First-principles data

| Crystal | Case | Functional | Remark | Result |
|---|---|---|---|---|
| the reaction NiCp(NO)* → Ni(cyclo[CCHCHCHCH])(NO)* + H* on Si-terminated NiSi2(111) precovered with 15.6 Si per nm² | 1.15 nm² cell | harmonic transition-state theory on RPBE//rev-vdW-DF2 | the surface itself rearranges; may be too fast, as any rise to the separated fragments isn't counted | lg(k_fwd/s⁻¹) at 200 °C -8.1; lg(k_fwd/s⁻¹) at 300 °C -4.5; lg(k_fwd/s⁻¹) at 400 °C -1.9; log10 of the reactive sticking coefficient at 300 °C -21.5 |
| MoI4* + SiH3* → MoI3* + SiH3I* on the Mo/Si-terminated tetragonal MoSi2(110) surface | - | harmonic transition-state theory on r2SCAN+rVV10//rev-vdW-DF2 | the same calculation in rev-vdW-DF2 missed its lab check on barriers | log10 of the forward rate constant in s⁻¹ at 200 °C, per site at unit coverages 7.9; log10 of the forward rate constant in s⁻¹ at 300 °C, per site at unit coverages 8.7; log10 of the forward rate constant in s⁻¹ at 400 °C, per site at unit coverages 9.3; log10 of the backward rate constant in site⁻¹ s⁻¹ at 300 °C and unit coverages 12.8 |
| SiClN(CH3)2(ads) → N(CH3)2(ads) + SiCl(ads) on mixed-terminated (Si/Ti) Ti5Si3(0001) | - | harmonic transition-state theory on optB88-vdW//rev-vdW-DF2 | the same calculation in rev-vdW-DF2 missed its lab check on barriers; the program warned about an electronic state | lg(k_fwd/s⁻¹) at 200 °C 1.2; lg(k_fwd/s⁻¹) at 300 °C 3.5; lg(k_fwd/s⁻¹) at 400 °C 5.0; log10 of the backward rate constant in site⁻¹ s⁻¹ at 300 °C and unit coverages 5.3 |
| the reaction AlH(CH3)2Cl* → Al(CH3)2Cl* + H* on Al-terminated NiAl(100) | - | harmonic transition-state theory on r2SCAN+rVV10//rev-vdW-DF2 | the same calculation in rev-vdW-DF2 missed its lab check on barriers; a bond is so stretched that an adsorbate may be little more than its pieces | lg(k_fwd/s⁻¹) at 200 °C 6.3; lg(k_fwd/s⁻¹) at 300 °C 7.5; lg(k_fwd/s⁻¹) at 400 °C 8.4 |
| CH3CH(CH3)OH(ads) → CH3CH(CH3)O(ads) + H(ads) on Mo(110) at a Cl precoverage of 8.0 nm⁻² | 1.12 nm² cell | harmonic transition-state theory on RPBE//rev-vdW-DF2 | the layer rearranges into a higher form than its reference, and a lower one may exist; may be too fast, as any rise to the separated fragments isn't counted; the reactant is unbound in this method, so this means little | lg(k_fwd/s⁻¹) at 200 °C 4.3; lg(k_fwd/s⁻¹) at 300 °C 5.8; lg(k_fwd/s⁻¹) at 400 °C 6.9 |
| reaction Ni(iPr-dad)2* → Ni(CH3CH(CH3)NCHCHNC(CH3)CH3)(iPr-dad)* + H* on Ni/Si-terminated NiSi(111) precovered with 2.6 H per nm² | 1.54 nm² cell, iPr-dad: 1,4-diisopropyl-1,4-diazabutadiene | harmonic transition-state theory on optB88-vdW//rev-vdW-DF2 | the same calculation in rev-vdW-DF2 missed its lab check on clean surfaces' barriers; may be too fast, as any rise to the separated fragments isn't counted | lg(k_fwd/s⁻¹) at 200 °C 8.9; lg(k_fwd/s⁻¹) at 300 °C 9.6; lg(k_fwd/s⁻¹) at 400 °C 10.0 |
| elementary step Zr(C2H5)Br3* → Zr(C2H4)Br3* + H* on D0₂₃-type ZrAl3(110) with Al termination | - | harmonic transition-state theory on RPBE//rev-vdW-DF2 | the barrier may be too low, as DFT didn't follow the whole path | lg(k_fwd/s⁻¹) at 200 °C 7.3; lg(k_fwd/s⁻¹) at 300 °C 8.3; lg(k_fwd/s⁻¹) at 400 °C 9.0; log10 of the backward rate constant in site⁻¹ s⁻¹ at 300 °C and unit coverages 7.8 |
| elementary step Al(CH3)* + * → Al* + CH3* on RuAl(110) (Al/Ru termination) | - | harmonic transition-state theory on RPBE//rev-vdW-DF2 | - | lg(k_fwd/s⁻¹) at 200 °C -0.9; lg(k_fwd/s⁻¹) at 300 °C 1.3; lg(k_fwd/s⁻¹) at 400 °C 2.9; log10 of the backward rate constant in site⁻¹ s⁻¹ at 300 °C and unit coverages 9.0 |
| reaction Al(CH3CH(CH2)CH3)2(Cp)* → Al(CH3CH(CH2)CH3)(Cp)* + CH3CH(CH2)CH3* on Al/Cu-terminated θ-CuAl2(101) | - | harmonic transition-state theory on r2SCAN+rVV10//rev-vdW-DF2 | the same calculation in rev-vdW-DF2 missed its lab check on barriers | lg(k_fwd/s⁻¹) at 200 °C 8.6; lg(k_fwd/s⁻¹) at 300 °C 9.3; lg(k_fwd/s⁻¹) at 400 °C 9.7; log10 of the backward rate constant in site⁻¹ s⁻¹ at 300 °C and unit coverages 5.7; log10 of the reactive sticking coefficient at 300 °C 0.0 |
| the reaction Rh(cod)(Cp)* + H* → Rh(cod)* + CpH* on Rh(211) precovered with 11.2 H per nm² | 1.78 nm² cell, cod: 1,5-cyclooctadiene | harmonic transition-state theory on r2SCAN+rVV10//rev-vdW-DF2 | the same calculation in rev-vdW-DF2 missed its lab check on clean surfaces' barriers; an adsorbate's ring lies on the surface, and has nearly left its metal; the barrier may be too high, as the path starts above the reactants' lowest state; the barrier may be too low, as DFT didn't follow the whole path; DFT didn't follow the whole path; the slab's lower magnetic state isn't used; may be too fast, as any rise to the separated fragments isn't counted | log10 of the forward rate constant in s⁻¹ at 200 °C, per site at unit coverages -1.9; log10 of the forward rate constant in s⁻¹ at 300 °C, per site at unit coverages 0.6; log10 of the forward rate constant in s⁻¹ at 400 °C, per site at unit coverages 2.4 |
| the reaction Co(CH2CHCH2)(CO)3* → Co(CO)3* + CH2CHCH2* on Co/Si-terminated CoSi(100) precovered with 14.1 Si per nm² | 1.56 nm² cell | harmonic transition-state theory on r2SCAN+rVV10//rev-vdW-DF2 | the same calculation in rev-vdW-DF2 missed its lab check on clean surfaces' barriers; the surface itself rearranges; the barrier may be far too high, as the path may not begin at the reactant's lowest pose; the energy of spin polarization is rev-vdW-DF2's; DFT didn't follow the whole path; the slab's lower magnetic state isn't used; may be too fast, as any rise to the separated fragments isn't counted | lg(k_fwd/s⁻¹) at 200 °C 1.9; lg(k_fwd/s⁻¹) at 300 °C 4.1; lg(k_fwd/s⁻¹) at 400 °C 5.6 |
| reaction (EtCp)* → cyclo[C(CHCH3)CHCHCHCH]* + H* on Co/Si-terminated CoSi2(110) | - | harmonic transition-state theory on RPBE//rev-vdW-DF2 | - | lg(k_fwd/s⁻¹) at 200 °C 6.2; lg(k_fwd/s⁻¹) at 300 °C 7.0; lg(k_fwd/s⁻¹) at 400 °C 7.6; log10 of the backward rate constant in site⁻¹ s⁻¹ at 300 °C and unit coverages 9.8 |
| the reaction Ni(Cp)* → Ni(cyclo[CCHCHCHCH])* + H* on Al-terminated Ni2Al3(10-11) | - | harmonic transition-state theory on RPBE//rev-vdW-DF2 | - | lg(k_fwd/s⁻¹) at 200 °C -3.8; lg(k_fwd/s⁻¹) at 300 °C -1.0; lg(k_fwd/s⁻¹) at 400 °C 1.0; log10 of the backward rate constant in site⁻¹ s⁻¹ at 300 °C and unit coverages 1.5 |
| reaction Ru(cyclo[C(CH2CH2)CHCHCHCH])(dmpd)* → Ru(dmpd)* + cyclo[C(CH2CH2)CHCHCHCH]* on Ru(10-11) | dmpd: 2,4-dimethylpentadienyl | harmonic transition-state theory on r2SCAN+rVV10//rev-vdW-DF2 | the same calculation in rev-vdW-DF2 missed its lab check on barriers; an adsorbate's ring lies on the surface, and has nearly left its metal | lg(k_fwd/s⁻¹) at 200 °C 10.0; lg(k_fwd/s⁻¹) at 300 °C 10.5; lg(k_fwd/s⁻¹) at 400 °C 10.9 |
| reaction Al(hfac)* → Al* + hfac* on Al/Cu-terminated η2-CuAl(001) (axes b < c < a) | hfac: hexafluoroacetylacetonate | harmonic transition-state theory on optB88-vdW//rev-vdW-DF2 | the same calculation in rev-vdW-DF2 missed its lab check on barriers; the barrier may be too low, as DFT didn't follow the whole path | lg(k_fwd/s⁻¹) at 200 °C -1.9; lg(k_fwd/s⁻¹) at 300 °C 0.8; lg(k_fwd/s⁻¹) at 400 °C 2.6; log10 of the backward rate constant in site⁻¹ s⁻¹ at 300 °C and unit coverages 3.4 |
| the reaction Ir(EtCp)(CO)2* → Ir(cyclo[C(CHCH3)CHCHCHCH])(CO)2* + H* on Ir(111) precovered with 7.4 O per nm² | 1.61 nm² cell | harmonic transition-state theory on RPBE//rev-vdW-DF2 | may be too fast, as any rise to the separated fragments isn't counted; the reactant is unbound in this method, so this means little | lg(k_fwd/s⁻¹) at 200 °C 0.3; lg(k_fwd/s⁻¹) at 300 °C 2.5; lg(k_fwd/s⁻¹) at 400 °C 4.1 |